{"compound": "Mg₂Pb₃Se₃Te₂", "space_group": "Imm2", "method": "TASK", "hole effective mass m_h* harmonically averaged over directions [mₑ]": 0.449}
{"compound": "Mn₃Ga₂Al", "space_group": "Cmmm", "method": "WC", "magnetization M [μB/atom]": 1.24}
{"compound": "TlMnAsI₆", "space_group": "P312", "system": "neutral As self-interstitial (Asᵢ), 27-atom supercell, referenced to the pure elements", "method": "r2SCAN+rVV10", "remark": "doubtful: it includes the strain energy of another functional's geometry", "formation enthalpy [eV]": 0.95}
{"compound": "Mo₄C₃", "space_group": "R3m", "method": "HSE12", "computed energy gap [eV]": 0.00}
{"compound": "BaAuSn₃(100)", "space_group": "I4mm", "system": "t_film = 10.0 Å", "method": "optB86b-vdW", "electron work function [eV]": 3.84}
{"compound": "A15 Nb3Sn", "space_group": "Pm-3n", "system": "Ti substituting for Nb, 1 in 24", "method": "r2SCAN+SOC", "remark": "doubtful: the cells may differ in a second way, such as a distortion that only some of them made, so their differences needn't come from the stated change", "D(E) averaged from about 0.4 eV below to about 0.4 eV above E_F [states/eV per atom]": 1.101}
{"compound": "Li2PdTeO6", "space_group": "R3", "method": "DD-r2SCANH", "computed max. energy gap near E_F [eV]": 4.317, "computed E_LUMO − E_HOMO [eV]": 4.317}
{"compound": "Ti₄VN₄", "space_group": "I4/m", "system": "Mn dopant on a vanadium site (Mn_V), 1/4 substitution", "method": "DFT-PBEsol", "a-axis lattice constant [Å]": 6.522, "c-axis length [Å]": 4.207, "⟨d⟩ from the doped site to its 4 NNs [Å]": 2.019, "per-atom volume change ΔV/V_0 [%]": -0.432}
{"compound": "CrAuSe₄", "space_group": "P2/m", "system": "Nb dopant on a Cr site (Nb_Cr), 1/4 substitution", "method": "WC", "remark": "doubtful: the moment doesn't fit the electron count, so bands are partly filled on this k-mesh", "total spin magnetic moment of the cell [Bohr magnetons]": 2.47, "largest local spin magnetic moment μ_spin [Bohr magnetons]": 3.058}
{"compound": "Ir₇Rh₃", "space_group": "C2/m", "method": "PET-OMat-S (machine-learned potential)", "formation enthalpy [eV per atom]": -0.02}
{"compound": "W₃Rh₅", "space_group": "Amm2", "system": "neutral W vacancy (V_W) (site 3 of 3), rhodium-rich, 32 atoms/cell", "method": "DFT-PBEsol", "formation enthalpy [eV]": 2.01}
{"compound": "PdAuSnSb", "space_group": "P3m1", "method": "DFT-HSE06", "D(E) averaged from about 0.2 eV below to about 0.2 eV above E_F [states/eV per atom]": 0.329, "Fermi velocity averaged over the Fermi surface [10⁵ m/s]": 10.34}
{"compound": "1T-VS2", "space_group": "P-3m1", "system": "Fe substituting for V, 11.1% Fe", "method": "r2SCAN+D3(BJ)", "remark": "doubtful", "a-axis lattice constant [Å]": 3.255, "c-axis length [Å]": 5.703, "⟨d⟩ from the doped site to its 6 NNs [Å]": 2.282, "per-atom volume change ΔV/V_0 [%]": 0.400}
{"compound": "V₄Co₅", "space_group": "I4/mmm", "method": "DFT-r2SCAN", "mean atomic volume [Å³/atom]": 11.3}
{"compound": "Ta₂Co", "space_group": "I4/mcm", "method": "DFT-HSE06", "D(E) averaged from about 0.2 eV below to about 0.2 eV above E_F [states/eV per atom]": 0.643}
{"compound": "Au₂Ag₃(010)", "space_group": "Immm", "system": "t_film = 8.2 Å", "method": "DFT-PBEsol", "electron work function [eV]": 4.61}
{"compound": "La5AgIn4", "space_group": "P4/mmm", "method": "r2SCAN+SOC", "D(E) averaged from about 0.2 eV below to about 0.2 eV above E_F [states/eV per atom]": 0.767}
{"compound": "rock-salt TiN", "space_group": "Fm-3m", "system": "Re substituting for Ti, 1 in 16", "method": "DFT-r2SCAN", "D(E) averaged from about 0.4 eV below to about 0.4 eV above E_F [states/eV per atom]": 0.436}
{"compound": "Ta₄Nb₃", "space_group": "R-3m", "method": "DFT-r2SCAN", "D(E) averaged from about 0.4 eV below to about 0.4 eV above E_F [states/eV per atom]": 1.300}
{"compound": "Heusler Rh₂NiSn(110)", "system": "t_film = 6.5 Å", "method": "HSE12", "magnetization M [μB/atom]": 0.51}
{"compound": "TaV3Pd4", "space_group": "I4mm", "method": "PET-OMat-S (machine-learned potential)", "K_0 [GPa]": 181}
{"compound": "Hf₂RuSi₂", "space_group": "P4/mbm", "method": "DFT-PBEsol", "formation enthalpy [eV per atom]": -0.93}
{"compound": "NiAl5", "space_group": "I4/mcm", "method": "DFT-PBEsol", "D(E) averaged from about 0.4 eV below to about 0.4 eV above E_F [states/eV per atom]": 0.290}
{"compound": "Zr₅BN₄", "space_group": "I4/m", "system": "Ta dopant on a Zr site (Ta_Zr) (next to 1 B and 5 N), 1/15 substitution", "method": "PET-MAD-S 1.6 (machine-learned potential)", "ΔE_sub [eV]": 1.49}
{"compound": "MoCuAl₂", "space_group": "P4/mmm", "method": "DFT-r2SCAN", "formation enthalpy [eV per atom]": -0.26}
{"compound": "Au₉Sn", "space_group": "C2/m", "method": "DFT-PBEsol", "lowest zone-centre optic mode frequency (negative when imaginary) [cm^-1]": 35.77}
{"compound": "CoPt₂Ni(11-20)", "space_group": "R-3m", "system": "t_film = 4.0 Å", "method": "PET-OMat-S (machine-learned potential)", "surface energy [J/m^2]": 2.12}
{"compound": "FeSO4", "space_group": "Pmn21", "system": "(100) surface, 11.9 Å film", "method": "DFT-PBEsol", "remark": "not the ground state", "magnetization M [μB/atom]": 0.67}
{"compound": "SrPtZn", "space_group": "Pnma", "method": "OFR2", "D(E) averaged from about 0.4 eV below to about 0.4 eV above E_F [states/eV per atom]": 0.350}
{"compound": "WPt₃Ni", "system": "(010) film, ~14 Å thick, indexed on the ordered crystal's axes, outermost Pt replaced by Ir", "method": "DFT-PBEsol", "D(E) averaged from about 0.2 eV below to about 0.2 eV above E_F [states/eV per atom]": 0.962}
{"compound": "Rh5AuIn4", "space_group": "P4/mmm", "system": "Pd substituting for Rh (next to 8 In and 6 Rh), 1 in 20", "method": "DFT-r2SCAN", "ΔE_sub [eV]": -0.04}
{"compound": "Ru₂PtGa₃(101)", "space_group": "P4/mmm", "system": "t_film = 8.6 Å", "method": "DFT-HSE06", "remark": "doubtful", "electron work function [eV]": 4.06}